{"formula": "Cu4MgNb2Te8", "sg": "I-42m", "xc": "strained cells' levels (r2SCAN, without spin-orbit coupling)", "deformation potential constant for holes [eV]": 0.7}
{"formula": "InPtTiLi", "sg": "F-43m", "case": "temperature: 600, bands: hse06, carriers: holes, doping: 19", "xc": "strained cells' levels (r2SCAN, without spin-orbit coupling)", "deformation potential constant for holes [eV]": 0.8}
{"formula": "NiTiGe half-Heusler", "case": "temperature: 300, bands: hse06, carriers: holes, doping: 19", "xc": "strained cells' levels (r2SCAN, without spin-orbit coupling)", "deformation potential constant for holes [eV]": 1.6}
{"formula": "SnPbCaTe3", "sg": "Imm2", "case": "temperature: 600, bands: hse06, carriers: holes, doping: 19", "xc": "strained cells' levels (r2SCAN, without spin-orbit coupling)", "deformation potential constant for holes [eV]": 2.3}
{"formula": "aluminum antimonide", "sg": "F-43m", "xc": "strained cells' levels (r2SCAN, without spin-orbit coupling)", "deformation potential constant for holes [eV]": 2.3}
{"formula": "TiCu2Te3", "sg": "Pmmn", "case": "temperature: 600, bands: hse06, carriers: holes, doping: 19", "xc": "strained cells' levels (r2SCAN, without spin-orbit coupling)", "deformation potential constant for holes [eV]": 2.2}
{"formula": "Ag3Ge5P6", "sg": "I-43m", "case": "temperature: 900, bands: hse06, carriers: holes, doping: 19", "xc": "strained cells' levels (r2SCAN, without spin-orbit coupling)", "deformation potential constant for holes [eV]": 3.2}
{"formula": "AcAs", "sg": "Fm-3m", "case": "temperature: 300, bands: hse06, carriers: holes, doping: 19", "xc": "strained cells' levels (r2SCAN, without spin-orbit coupling)", "deformation potential constant for holes [eV]": 2.9}
{"formula": "CdAs2", "sg": "Aea2", "case": "temperature: 300, bands: hse06, carriers: holes, doping: 19", "xc": "strained cells' levels (r2SCAN, without spin-orbit coupling)", "deformation potential constant for holes [eV]": 1.3}
{"formula": "kesterite-type copper zinc germanium sulfide", "xc": "strained cells' levels (r2SCAN, without spin-orbit coupling)", "deformation potential constant for holes [eV]": 1.8}
{"formula": "ZnCdSeS", "sg": "R3m", "xc": "strained cells' levels (r2SCAN, without spin-orbit coupling)", "deformation potential constant for holes [eV]": 2.6}
{"formula": "MoWTe4", "sg": "Pmma", "case": "temperature: 600, bands: hse06, carriers: holes, doping: 19", "xc": "strained cells' levels (r2SCAN, without spin-orbit coupling)", "deformation potential constant for holes [eV]": 1.0}
{"formula": "Bi4Ag3La3", "sg": "I-43d", "case": "temperature: 900, bands: hse06, carriers: holes, doping: 19", "xc": "strained cells' levels (r2SCAN, without spin-orbit coupling)", "deformation potential constant for holes [eV]": 1.2}
{"formula": "AgLaSe2", "sg": "P-42_1m", "xc": "strained cells' levels (r2SCAN, without spin-orbit coupling)", "deformation potential constant for holes [eV]": 1.8}
{"formula": "Sc2Y2Te3Se2S2", "sg": "P2/m", "xc": "strained cells' levels (r2SCAN, without spin-orbit coupling)", "deformation potential constant for holes [eV]": 2.9}
{"formula": "MgLiSb", "sg": "P4/nmm", "case": "temperature: 900, bands: hse06, carriers: holes, doping: 19", "xc": "strained cells' levels (r2SCAN, without spin-orbit coupling)", "deformation potential constant for holes [eV]": 3.5}
{"formula": "Pt2SnSiSe2", "sg": "R3", "case": "temperature: 900, bands: hse06, carriers: holes, doping: 19", "xc": "strained cells' levels (r2SCAN, without spin-orbit coupling)", "deformation potential constant for holes [eV]": 2.2}
{"formula": "TiZnAg2Se4", "sg": "I-42m", "case": "temperature: 600, bands: hse06, carriers: holes, doping: 19", "xc": "strained cells' levels (r2SCAN, without spin-orbit coupling)", "deformation potential constant for holes [eV]": 1.9}
{"formula": "Ga5InN6", "sg": "Pmc2_1", "case": "temperature: 300, bands: hse06, carriers: holes, doping: 19", "xc": "strained cells' levels (r2SCAN, without spin-orbit coupling)", "deformation potential constant for holes [eV]": 2.1}
{"formula": "InMgCuTe3", "sg": "Cm", "xc": "strained cells' levels (r2SCAN, without spin-orbit coupling)", "deformation potential constant for holes [eV]": 2.3}
{"formula": "IrPd3NaCs2Te6", "sg": "R-3m", "case": "temperature: 300, bands: hse06, carriers: holes, doping: 19", "xc": "strained cells' levels (r2SCAN, without spin-orbit coupling)", "deformation potential constant for holes [eV]": 1.3}
{"formula": "CuAu3Ga3AlTe8", "sg": "P-4", "case": "temperature: 600, bands: hse06, carriers: holes, doping: 19", "xc": "strained cells' levels (r2SCAN, without spin-orbit coupling)", "deformation potential constant for holes [eV]": 2.2}
{"formula": "MgZn3Sb4", "sg": "Pc", "case": "temperature: 600, bands: hse06, carriers: holes, doping: 19", "xc": "strained cells' levels (r2SCAN, without spin-orbit coupling)", "deformation potential constant for holes [eV]": 1.6}
{"formula": "CdMg3Sb8", "sg": "C222", "xc": "strained cells' levels (r2SCAN, without spin-orbit coupling)", "deformation potential constant for holes [eV]": 1.6}
{"formula": "ScAgSe2", "sg": "Fd-3m", "case": "temperature: 300, bands: hse06, carriers: holes, doping: 19", "xc": "strained cells' levels (r2SCAN, without spin-orbit coupling)", "deformation potential constant for holes [eV]": 2.8}
{"formula": "Ag2GeTe3", "sg": "Cmc2_1", "case": "temperature: 600, bands: hse06, carriers: holes, doping: 19", "xc": "strained cells' levels (r2SCAN, without spin-orbit coupling)", "deformation potential constant for holes [eV]": 3.0}
{"formula": "rhombohedral germanium selenide", "sg": "R3m", "case": "temperature: 600, bands: hse06, carriers: holes, doping: 19", "xc": "strained cells' levels (r2SCAN, without spin-orbit coupling)", "deformation potential constant for holes [eV]": 4.4}
{"formula": "AlGa12InN14", "sg": "Pmc2_1", "xc": "strained cells' levels (r2SCAN, without spin-orbit coupling)", "deformation potential constant for holes [eV]": 2.1}
{"formula": "InMg2LiSb4", "sg": "Pc", "case": "temperature: 600, bands: hse06, carriers: holes, doping: 19", "xc": "strained cells' levels (r2SCAN, without spin-orbit coupling)", "deformation potential constant for holes [eV]": 1.1}
{"formula": "Au3Lu3Sb4", "sg": "I-43d", "case": "temperature: 600, bands: hse06, carriers: holes, doping: 19", "xc": "strained cells' levels (r2SCAN, without spin-orbit coupling)", "deformation potential constant for holes [eV]": 0.8}
{"formula": "Sr2GeI2", "sg": "P2_1/m", "case": "temperature: 600, bands: hse06, carriers: holes, doping: 19", "xc": "strained cells' levels (r2SCAN, without spin-orbit coupling)", "deformation potential constant for holes [eV]": 1.7}
{"formula": "Zn2SbAs", "sg": "Pca2_1", "case": "temperature: 600, bands: hse06, carriers: holes, doping: 19", "xc": "strained cells' levels (r2SCAN, without spin-orbit coupling)", "deformation potential constant for holes [eV]": 1.9}